DFT results

α-Al2O3 in R-3c, Cl on O's site next to La on Al's site, charge 0, spin 1/2, about C1 symmetry by r²SCAN on HSE06 geometries (remark: this charge is never the stable one) -> net spin on all the Al atoms 0.28 electrons, net spin on all the Cl atoms 0.05 electrons, net spin on all the La atoms 0.32 electrons, net spin on all the O atoms 0.35 electrons
2H-MoS₂ in P6₃/mmc, Ni incorporated on the Mo sublattice by DD-RSH-CAM (remark: a lower state may be missing; this method missed its lab check on levels) -> zero phonon line (electron capture at charge 0) 1.02 eV, relaxation energy (electron capture at charge 0) 0.03 eV, emission peak if radiative (electron capture at charge 0) 0.99 eV, emission width at 300 K (electron capture at charge 0) 0.09 eV
wurtzite GaN, Li-Be pair (Liᵢ–Be_Ga), charge 0, atom: Li with 5 N at 1.88 to 2.29 Å, 1 Be at 2.10 Å and 5 Ga at 2.27 to 2.61 Å, part of the defect by r²SCAN ΔSCF (remark: such values missed their lab check, which had only other elements) -> core-level Li 1s binding-energy shift (relative to Li on Ga's site at charge -2) 3.28 eV, initial-state part of the Li 1s shift (relative to Li on Ga's site at charge -2) 3.70 eV, final-state (screening) part of the Li 1s shift (relative to Li on Ga's site at charge -2) -0.42 eV
rutile (TiO₂), Pd incorporated on the Ti sublattice, charge +1, spin 1/2, about C1 symmetry, nucleus: O with 2 Ti at 1.93 to 1.97 Å and 1 Pd at 1.96 Å, 3.89 Å from the atom with the most spin by r²SCAN on HSE06 geometries (remark: a lower, rearranged state exists; in a test radical the isotropic part was over 25% off the all-electron value) -> isotropic ¹⁷O hyperfine coupling a -2.87 MHz, axial ¹⁷O hyperfine coupling b (A∥ = a + 2b) -9.98 MHz
amorphous In-Ga-Zn oxide (In:Ga:Zn = 3:2:1), In atom (neighbours O at 2.03, 2.04, 2.17, 2.22, 2.33 and 2.48 Å; nearest metal In at 3.07 Å; 4.85 Å from the defect) at an O vacancy holding one H (charge 0; as H on metal; the missing O was bonded to 2 In, 1 Ga and 1 Zn; nearest metals Zn at 1.9 Å, Ga at 2.0 Å, In at 2.5 Å, In at 3.0 Å and In at 3.6 Å) by HSE06 on r²SCAN geometries (remark: a learned potential made the glass; it may ionize in a larger cell; this form is never the stable one in HSE06) -> net s spin on the atom (in its PAW sphere) 0.007 electrons, net p spin on the atom (in its PAW sphere) 0.001 electrons, net d spin on the atom (in its PAW sphere) 0.000 electrons
bare Al(111) slab, Cl atom (bonded to Al of the surface) of the adsorbed product of the step TaCl5 → TaCl4* + Cl*, coverage 0.91 × 10¹⁴ cm⁻² by r²SCAN+rVV10 (remark: the product may have lower forms) -> bond length Cl-Al (to the surface) 2.18 Å, height above the adsorbate-free surface's top heavy atom 2.5 Å
gallium zinc oxide (amorphous, 1 Ga per 2 Zn), O atom (bonded to 2 Ga and 2 Zn; 2.80 Å from the defect) at interstitial H (charge -1; as H on metal; nearest metals Zn at 1.7 Å, Ga at 1.7 Å, Zn at 2.7 Å, Zn at 3.0 Å and Zn at 3.1 Å) by DFT (r2SCAN) (remark: such values missed their lab check; a learned potential made the glass; usually not the lowest form at this charge) -> quadrupole coupling C_Q of ¹⁷O -2.07 MHz, field-gradient asymmetry η 0.40
ZnGaInO₄ in P2/m, N-Mg pair (N_O–Mg_Zn), cation-ordered cell, O site with 2 Ga + 2 Zn neighbours and average bond length 2.03 Å, M = 1 μB at charge 0, M = 0 μB at charge -1 by r²SCAN + one-dimensional multiphonon theory with HSE06 coupling (remark: the pair isn't bound at some charges; such values missed their lab check badly, and real capture can be far faster) -> direct multiphonon capture cross-section at 300 K (electron capture at charge 0) 3.1e-16 cm²
freestanding (110)-oriented tetragonal ZrO₂ (P42/nmc) thin film with a thickness of 6 cation layers, orientation given for a 3.6 × 3.6 × 5.2 Å bulk cell, each surface carrying 2 adsorbed HCl per 26 Å² by HSE06 on r²SCAN+rVV10 geometries (remark: not checked against measurements; the bare film is only metastable; it may have no barrier to the lower form; only metastable) -> energy change from the bare film (per HCl taken up, negative if favorable) -1.397 eV
TiI₄(g) + 3 SiH₃CH₃(g) → TiSi₂(s) + SiI₄(g) + 3 H₂(g) + 3 CH₄(g) by ωB97M(2) with measured sublimation enthalpies and rev-vdW-DF2's formation energy of the solid (remark: the same calculation in ωB97M-V missed its lab check) -> reaction enthalpy at 298 K -1.07 eV
amorphous phase of In-Ga-Zn-O with 2:1:3 cation stoichiometry, O atom (bonded to 2 Ga and 2 Zn; 2.57 Å from the defect) at an O vacancy (charge +2; the missing O was bonded to 1 In, 1 Ga and 2 Zn; nearest metals Zn at 2.1 Å, Zn at 2.3 Å, In at 2.4 Å, Ga at 2.4 Å and Zn at 3.3 Å) by DFT (r2SCAN) (remark: such values missed their lab check; a learned potential made the glass) -> quadrupole coupling C_Q of ¹⁷O -3.34 MHz, field-gradient asymmetry η 0.80
aqueous-phase scission of the vanadium–oxygen bond in VO(OH)₂-OVO(OH)₂ (a molecular model for V₂O₅) by the F⁻ ion, 3 additional explicit waters, etchant concentration 1 mol/L, via initial coordination of the entering group to the metal by ωB97M-V/C-PCM//B3LYP-D4 (remark: this method missed its lab check; the change with temperature is unreliable; the vibrations don't confirm a saddle; the metal has fewer neighbors than in many solids, so may react far more easily than its film; the metal may hold too few waters; ωB97M-V's barriers on metals are below measured ones; forms with a further bridge, which can be much lower, were left out) -> log10 of the Eyring rate per bond in s⁻¹ (80 °C, 1 mol/L of etchant) 5.0